[DFT-r2SCAN] amorphous multicomponent oxide with In, Ga and Zn cations in a mole ratio of 2:1:2, In atom (neighbours O at 2.10, 2.11, 2.11, 2.14 and 2.28 Å; nearest metal Zn at 3.11 Å; 4.27 Å from the defect) at interstitial H (charge 0; as H on metal; nearest metals Zn at 1.7 Å, In at 2.0 Å, Zn at 3.1 Å, In at 3.2 Å and Ga at 3.3 Å) (remark: a learned potential made the glass; the structure isn't a minimum in HSE06; this method's Ga and In couplings were 30 to 70% too small in two measured radicals; the isotropic part lacks core polarization; this form is never the stable one in HSE06): isotropic ¹¹⁵In hyperfine coupling = -97.0 MHz, principal ¹¹⁵In hyperfine value (smallest in size) = -94.0 MHz, principal ¹¹⁵In hyperfine value (middle in size) = -98.0 MHz, principal ¹¹⁵In hyperfine value (largest in size) = -98.0 MHz
[LAK on r²SCAN geometries] amorphous InGaZnO4 (cooled at 3 K/ps), In atom (neighbours O at 2.05, 2.09, 2.12, 2.21, 2.40 and 2.42 Å; nearest metal Zn at 3.12 Å; 3.22 Å from the defect) at interstitial H (charge 0; as H on metal; nearest metals Zn at 1.8 Å, Ga at 2.2 Å, Zn at 2.4 Å, Zn at 2.6 Å and Ga at 2.7 Å) (remark: a learned potential made the glass; the isotropic part lacks core polarization; this form is never the stable one in HSE06): isotropic ¹¹⁵In hyperfine coupling = -42.9 MHz, principal ¹¹⁵In hyperfine value (smallest in size) = -41.2 MHz, principal ¹¹⁵In hyperfine value (middle in size) = -42.1 MHz, principal ¹¹⁵In hyperfine value (largest in size) = -45.2 MHz
[HSE06 on r²SCAN geometries] amorphous In-Zn oxide (In:Zn = 5:1), In atom (neighbours O at 2.05, 2.12, 2.22 and 2.34 Å; nearest metal In at 3.24 Å; 3.77 Å from the defect) with the most spin in its sphere at an O vacancy holding one H (charge 0; as H on metal; the missing O was bonded to 3 In and 1 Zn; nearest metals Zn at 2.1 Å, In at 2.1 Å, In at 2.2 Å, In at 2.4 Å and In at 3.4 Å) (remark: not checked against measurements; a learned potential made the glass; it may ionize in a larger cell; this method's Ga and In couplings were 30 to 70% too small in two measured radicals; the isotropic part lacks core polarization; this form is never the stable one in HSE06): isotropic ¹¹⁵In hyperfine coupling = 4424 MHz, principal ¹¹⁵In hyperfine value (smallest in size) = 4329 MHz, principal ¹¹⁵In hyperfine value (middle in size) = 4334 MHz, principal ¹¹⁵In hyperfine value (largest in size) = 4608 MHz
[DFT-r2SCAN] amorphous multicomponent oxide with In, Ga and Zn cations in a mole ratio of 2:3:1, In atom (neighbours O at 2.09, 2.11, 2.12, 2.22 and 2.29 Å; nearest metal Ga at 3.13 Å; 5.04 Å from the defect) at an O vacancy holding one H (charge 0; as H on metal; the missing O was bonded to 1 In and 2 Ga; nearest metals Ga at 1.9 Å, In at 1.9 Å, Ga at 2.1 Å, Ga at 3.1 Å and Ga at 3.6 Å) (remark: not checked against measurements; a learned potential made the glass; this method's Ga and In couplings were 30 to 70% too small in two measured radicals; the isotropic part lacks core polarization; this form is never the stable one in HSE06): isotropic ¹¹⁵In hyperfine coupling = 57.4 MHz, principal ¹¹⁵In hyperfine value (smallest in size) = 55.9 MHz, principal ¹¹⁵In hyperfine value (middle in size) = 56.4 MHz, principal ¹¹⁵In hyperfine value (largest in size) = 60.0 MHz
[HSE06 on r²SCAN geometries] amorphous ternary oxide containing indium and zinc in a mole ratio of 1 to 3, In atom (neighbours O at 2.05, 2.07, 2.12, 2.28 and 2.29 Å; nearest metal Zn at 3.07 Å; 4.7 Å from the defect) at an O vacancy (charge +1; the missing O was bonded to 4 Zn; nearest metals Zn at 1.7 Å, Zn at 2.0 Å, Zn at 2.4 Å, Zn at 2.5 Å and Zn at 3.4 Å) (remark: not checked against measurements; a learned potential made the glass; this method's Ga and In couplings were 30 to 70% too small in two measured radicals; the isotropic part lacks core polarization; this form is never the stable one in HSE06): isotropic ¹¹⁵In hyperfine coupling = 136 MHz, principal ¹¹⁵In hyperfine value (smallest in size) = 131 MHz, principal ¹¹⁵In hyperfine value (middle in size) = 132 MHz, principal ¹¹⁵In hyperfine value (largest in size) = 145 MHz
[LAK on r²SCAN geometries] amorphous ternary oxide containing indium and gallium in a mole ratio of 2 to 1, In atom (neighbours O at 2.13, 2.14, 2.16, 2.19 and 2.23 Å; nearest metal Ga at 3.02 Å; 4.88 Å from the defect) at an O vacancy holding one H (charge 0; as H on metal; the missing O was bonded to 2 In and 2 Ga; nearest metals Ga at 1.9 Å, Ga at 2.1 Å, In at 2.2 Å, In at 2.6 Å and Ga at 3.4 Å) (remark: not checked against measurements; a learned potential made the glass; it may ionize in a larger cell; the isotropic part lacks core polarization; this form is never the stable one in HSE06): isotropic ¹¹⁵In hyperfine coupling = 139 MHz, principal ¹¹⁵In hyperfine value (smallest in size) = 136 MHz, principal ¹¹⁵In hyperfine value (middle in size) = 136 MHz, principal ¹¹⁵In hyperfine value (largest in size) = 145 MHz
[LAK on r²SCAN geometries] amorphous multicomponent oxide with In, Ga and Zn cations in a mole ratio of 1:2:1, In atom (neighbours O at 2.04, 2.16 and 2.16 Å; nearest metal Ga at 2.88 Å; 1.89 Å from the defect) with the most spin in its sphere at an O vacancy (charge +1; the missing O was bonded to 1 In, 1 Ga and 1 Zn; nearest metals In at 1.9 Å, Zn at 2.0 Å, Ga at 2.6 Å, Ga at 3.7 Å and Ga at 3.9 Å) (remark: not checked against measurements; a learned potential made the glass; the isotropic part lacks core polarization; this form is never the stable one in HSE06): isotropic ¹¹⁵In hyperfine coupling = 5823 MHz, principal ¹¹⁵In hyperfine value (smallest in size) = 5713 MHz, principal ¹¹⁵In hyperfine value (middle in size) = 5715 MHz, principal ¹¹⁵In hyperfine value (largest in size) = 6042 MHz
[LAK on r²SCAN geometries] amorphous ternary oxide containing indium and zinc in a mole ratio of 1 to 1, In atom (neighbours O at 2.06, 2.14, 2.15, 2.22 and 2.24 Å; nearest metal Zn at 2.90 Å; 3.84 Å from the defect) at interstitial H (charge 0; as H on metal; nearest metals Zn at 1.8 Å, Zn at 1.8 Å, Zn at 2.9 Å, Zn at 3.1 Å and In at 3.6 Å) (remark: a learned potential made the glass; the isotropic part lacks core polarization; this form is never the stable one in HSE06): isotropic ¹¹⁵In hyperfine coupling = -77.6 MHz, principal ¹¹⁵In hyperfine value (smallest in size) = -76.0 MHz, principal ¹¹⁵In hyperfine value (middle in size) = -77.4 MHz, principal ¹¹⁵In hyperfine value (largest in size) = -79.5 MHz
[HSE06 on r²SCAN geometries] amorphous In-Ga oxide (In:Ga = 1:2), In atom (neighbours O at 2.09, 2.15, 2.18 and 2.20 Å; nearest metal Ga at 3.23 Å; 1.9 Å from the defect) with the most spin in its sphere at an O vacancy (charge +1; the missing O was bonded to 1 In and 2 Ga; nearest metals In at 1.9 Å, Ga at 1.9 Å, Ga at 2.3 Å, Ga at 3.1 Å and Ga at 3.7 Å) (remark: not checked against measurements; a learned potential made the glass; this method's Ga and In couplings were 30 to 70% too small in two measured radicals; the isotropic part lacks core polarization; this form is never the stable one in HSE06): isotropic ¹¹⁵In hyperfine coupling = 2368 MHz, principal ¹¹⁵In hyperfine value (smallest in size) = 2300 MHz, principal ¹¹⁵In hyperfine value (middle in size) = 2304 MHz, principal ¹¹⁵In hyperfine value (largest in size) = 2500 MHz
[HSE06 on r²SCAN geometries] amorphous In-Ga-Zn oxide (In:Ga:Zn = 4:1:1), In atom (neighbours O at 2.10, 2.12 and 2.17 Å; nearest metal Zn at 2.98 Å; 1.53 Å from the defect) with the most spin in its sphere at an O vacancy (charge +1; the missing O was bonded to 2 In and 1 Ga; nearest metals In at 1.5 Å, Ga at 2.6 Å, In at 2.7 Å, Zn at 3.2 Å and In at 4.7 Å) (remark: not checked against measurements; a learned potential made the glass; this method's Ga and In couplings were 30 to 70% too small in two measured radicals; the isotropic part lacks core polarization; this form is never the stable one in HSE06): isotropic ¹¹⁵In hyperfine coupling = 6449 MHz, principal ¹¹⁵In hyperfine value (smallest in size) = 6338 MHz, principal ¹¹⁵In hyperfine value (middle in size) = 6340 MHz, principal ¹¹⁵In hyperfine value (largest in size) = 6669 MHz
[LAK on r²SCAN geometries] amorphous multicomponent oxide with In, Ga and Zn cations in a mole ratio of 3:2:1, In atom (neighbours O at 2.12, 2.14, 2.15 and 2.19 Å; nearest metal Zn at 3.10 Å; 2.06 Å from the defect) with the most spin in its sphere at an O vacancy (charge +1; the missing O was bonded to 3 In; nearest metals In at 2.1 Å, In at 2.2 Å, In at 2.3 Å, Ga at 3.0 Å and Ga at 3.4 Å) (remark: not checked against measurements; a learned potential made the glass; it may ionize in a larger cell; the isotropic part lacks core polarization; this form is never the stable one in HSE06): isotropic ¹¹⁵In hyperfine coupling = 2453 MHz, principal ¹¹⁵In hyperfine value (smallest in size) = 2380 MHz, principal ¹¹⁵In hyperfine value (middle in size) = 2383 MHz, principal ¹¹⁵In hyperfine value (largest in size) = 2597 MHz
[HSE06 on r²SCAN geometries] amorphous In-Ga-Zn oxide (In:Ga:Zn = 10:1:1), In atom (neighbours O at 2.11, 2.13, 2.14, 2.19 and 2.27 Å; nearest metal In at 3.12 Å; 5.43 Å from the defect) at an O vacancy holding one H (charge 0; as H on metal; the missing O was bonded to 4 In; nearest metals In at 1.9 Å, In at 2.3 Å, Zn at 2.6 Å, In at 2.8 Å and In at 2.9 Å) (remark: not checked against measurements; a learned potential made the glass; it may ionize in a larger cell; this method's Ga and In couplings were 30 to 70% too small in two measured radicals; the isotropic part lacks core polarization; this form is never the stable one in HSE06): isotropic ¹¹⁵In hyperfine coupling = 71.2 MHz, principal ¹¹⁵In hyperfine value (smallest in size) = 70.6 MHz, principal ¹¹⁵In hyperfine value (middle in size) = 71.1 MHz, principal ¹¹⁵In hyperfine value (largest in size) = 72.0 MHz
[LAK on r²SCAN geometries] amorphous multicomponent oxide with In, Ga and Zn cations in a mole ratio of 3:1:1, In atom (neighbours O at 2.08, 2.09, 2.24 and 2.37 Å; nearest metal Ga at 3.11 Å; 1.89 Å from the defect) with the most spin in its sphere at an O vacancy (charge +1; the missing O was bonded to 3 In and 1 Ga; nearest metals In at 1.9 Å, Ga at 2.0 Å, In at 2.7 Å, In at 2.7 Å and In at 3.6 Å) (remark: not checked against measurements; a learned potential made the glass; the isotropic part lacks core polarization; this form is never the stable one in HSE06): isotropic ¹¹⁵In hyperfine coupling = 2282 MHz, principal ¹¹⁵In hyperfine value (smallest in size) = 2203 MHz, principal ¹¹⁵In hyperfine value (middle in size) = 2209 MHz, principal ¹¹⁵In hyperfine value (largest in size) = 2434 MHz
[LAK on r²SCAN geometries] amorphous multicomponent oxide with In, Ga and Zn cations in a mole ratio of 2:1:3, In atom (neighbours O at 2.12, 2.13, 2.13, 2.16 and 2.18 Å; nearest metal Zn at 3.13 Å; 4.85 Å from the defect) at an O vacancy (charge +1; the missing O was bonded to 3 In and 1 Zn; nearest metals Zn at 1.9 Å, In at 2.1 Å, In at 2.6 Å, In at 2.6 Å and In at 3.2 Å) (remark: not checked against measurements; a learned potential made the glass; it may ionize in a larger cell; the isotropic part lacks core polarization; this form is never the stable one in HSE06): isotropic ¹¹⁵In hyperfine coupling = 63.3 MHz, principal ¹¹⁵In hyperfine value (smallest in size) = 60.7 MHz, principal ¹¹⁵In hyperfine value (middle in size) = 61.1 MHz, principal ¹¹⁵In hyperfine value (largest in size) = 68.2 MHz
[LAK on r²SCAN geometries] amorphous multicomponent oxide with In, Ga and Zn cations in a mole ratio of 4:2:3, In atom (neighbours O at 2.06, 2.10, 2.11, 2.17 and 2.22 Å; nearest metal In at 3.24 Å; 4.01 Å from the defect) at an O vacancy (charge +1; the missing O was bonded to 2 In and 1 Ga; nearest metals Ga at 1.7 Å, In at 2.0 Å, In at 2.1 Å, In at 3.1 Å and Ga at 3.2 Å) (remark: not checked against measurements; a learned potential made the glass; the isotropic part lacks core polarization; this form is never the stable one in HSE06): isotropic ¹¹⁵In hyperfine coupling = 154 MHz, principal ¹¹⁵In hyperfine value (smallest in size) = 148 MHz, principal ¹¹⁵In hyperfine value (middle in size) = 149 MHz, principal ¹¹⁵In hyperfine value (largest in size) = 164 MHz
[HSE06 on r²SCAN geometries] amorphous multicomponent oxide with In, Ga and Zn cations in a mole ratio of 1:3:2, In atom (neighbours O at 2.04, 2.07, 2.09 and 2.14 Å; nearest metal Zn at 3.29 Å; 2.37 Å from the defect) at an O vacancy (charge +1; the missing O was bonded to 2 In, 1 Ga and 1 Zn; nearest metals In at 2.1 Å, Zn at 2.2 Å, In at 2.4 Å, Ga at 3.0 Å and Zn at 3.1 Å) (remark: not checked against measurements; a learned potential made the glass; this method's Ga and In couplings were 30 to 70% too small in two measured radicals; the isotropic part lacks core polarization; this form is never the stable one in HSE06): isotropic ¹¹⁵In hyperfine coupling = 143 MHz, principal ¹¹⁵In hyperfine value (smallest in size) = 136 MHz, principal ¹¹⁵In hyperfine value (middle in size) = 137 MHz, principal ¹¹⁵In hyperfine value (largest in size) = 157 MHz
[HSE06 on r²SCAN geometries] amorphous multicomponent oxide with In, Ga and Zn cations in a mole ratio of 5:1:3, In atom (neighbours O at 2.07, 2.09, 2.12, 2.17 and 2.35 Å; nearest metal Zn at 2.95 Å; 4.14 Å from the defect) at an O vacancy (charge +1; the missing O was bonded to 4 In; nearest metals In at 1.9 Å, In at 2.1 Å, In at 2.1 Å, In at 2.5 Å and Zn at 3.2 Å) (remark: not checked against measurements; a learned potential made the glass; the structure isn't a minimum in HSE06; it may ionize in a larger cell; this method's Ga and In couplings were 30 to 70% too small in two measured radicals; the isotropic part lacks core polarization; this form is never the stable one in HSE06): isotropic ¹¹⁵In hyperfine coupling = 92.0 MHz, principal ¹¹⁵In hyperfine value (smallest in size) = 89.0 MHz, principal ¹¹⁵In hyperfine value (middle in size) = 89.0 MHz, principal ¹¹⁵In hyperfine value (largest in size) = 98.0 MHz
[HSE06 on r²SCAN geometries] amorphous multicomponent oxide with In, Ga and Zn cations in a mole ratio of 2:1:1, In atom (neighbours O at 2.07, 2.08, 2.12 and 2.25 Å; nearest metal Ga at 2.96 Å; 2.14 Å from the defect) with the most spin in its sphere at an O vacancy (charge +1; the missing O was bonded to 2 In and 1 Ga; nearest metals Ga at 1.8 Å, In at 2.1 Å, In at 2.4 Å, In at 2.8 Å and Ga at 3.4 Å) (remark: not checked against measurements; a learned potential made the glass; this method's Ga and In couplings were 30 to 70% too small in two measured radicals; the isotropic part lacks core polarization; this form is never the stable one in HSE06): isotropic ¹¹⁵In hyperfine coupling = 2112 MHz, principal ¹¹⁵In hyperfine value (smallest in size) = 2034 MHz, principal ¹¹⁵In hyperfine value (middle in size) = 2037 MHz, principal ¹¹⁵In hyperfine value (largest in size) = 2264 MHz
[LAK on r²SCAN geometries] amorphous In-Ga-Zn oxide (In:Ga:Zn = 1:3:6), In atom (neighbours O at 2.06, 2.14, 2.16, 2.18 and 2.25 Å; nearest metal Zn at 3.04 Å; 5.19 Å from the defect) at an O vacancy holding one H (charge 0; as H on metal; the missing O was bonded to 1 Ga and 3 Zn; nearest metals Zn at 1.6 Å, Zn at 1.7 Å, Zn at 1.8 Å, Zn at 3.5 Å and Zn at 3.5 Å) (remark: not checked against measurements; a learned potential made the glass; the isotropic part lacks core polarization; this form is never the stable one in HSE06): isotropic ¹¹⁵In hyperfine coupling = 37.6 MHz, principal ¹¹⁵In hyperfine value (smallest in size) = 35.4 MHz, principal ¹¹⁵In hyperfine value (middle in size) = 36.0 MHz, principal ¹¹⁵In hyperfine value (largest in size) = 41.4 MHz
[LAK on r²SCAN geometries] amorphous In-Ga-Zn oxide (In:Ga:Zn = 5:1:6), In atom (neighbours O at 2.05, 2.08, 2.12, 2.25 and 2.47 Å; nearest metal Zn at 2.94 Å; 6.4 Å from the defect) at an O vacancy holding one H (charge 0; as H on metal; the missing O was bonded to 3 In and 1 Zn; nearest metals Zn at 1.9 Å, In at 2.5 Å, Zn at 2.6 Å, In at 2.6 Å and In at 2.8 Å) (remark: not checked against measurements; a learned potential made the glass; the structure isn't a minimum in HSE06; it may ionize in a larger cell; the isotropic part lacks core polarization; this form is never the stable one in HSE06): isotropic ¹¹⁵In hyperfine coupling = 107 MHz, principal ¹¹⁵In hyperfine value (smallest in size) = 105 MHz, principal ¹¹⁵In hyperfine value (middle in size) = 107 MHz, principal ¹¹⁵In hyperfine value (largest in size) = 109 MHz
[HSE06 on r²SCAN geometries] amorphous In-Ga-Zn oxide (In:Ga:Zn = 3:1:2), In atom (neighbours O at 2.05, 2.13, 2.17 and 2.18 Å; H at 1.84 Å; nearest metal Zn at 3.05 Å; 1.84 Å from the defect) at an O vacancy holding one H (charge 0; as H on metal; the missing O was bonded to 3 In; nearest metals In at 2.0 Å, In at 2.2 Å, In at 2.4 Å, Zn at 3.4 Å and Zn at 3.5 Å) (remark: not checked against measurements; a learned potential made the glass; it may ionize in a larger cell; this method's Ga and In couplings were 30 to 70% too small in two measured radicals; the isotropic part lacks core polarization; this form is never the stable one in HSE06): isotropic ¹¹⁵In hyperfine coupling = 840 MHz, principal ¹¹⁵In hyperfine value (smallest in size) = 809 MHz, principal ¹¹⁵In hyperfine value (middle in size) = 809 MHz, principal ¹¹⁵In hyperfine value (largest in size) = 901 MHz
[DFT-r2SCAN] amorphous multicomponent oxide with In, Ga and Zn cations in a mole ratio of 1:1:4, In atom (neighbours O at 2.09, 2.10, 2.11, 2.16 and 2.22 Å; nearest metal Zn at 2.98 Å; 4.83 Å from the defect) at an O vacancy (charge +1; the missing O was bonded to 1 Ga and 2 Zn; nearest metals Ga at 1.8 Å, Zn at 2.0 Å, Zn at 2.3 Å, Zn at 3.1 Å and Zn at 3.1 Å) (remark: not checked against measurements; a learned potential made the glass; this method's Ga and In couplings were 30 to 70% too small in two measured radicals; the isotropic part lacks core polarization; this form is never the stable one in HSE06): isotropic ¹¹⁵In hyperfine coupling = 110 MHz, principal ¹¹⁵In hyperfine value (smallest in size) = 107 MHz, principal ¹¹⁵In hyperfine value (middle in size) = 107 MHz, principal ¹¹⁵In hyperfine value (largest in size) = 115 MHz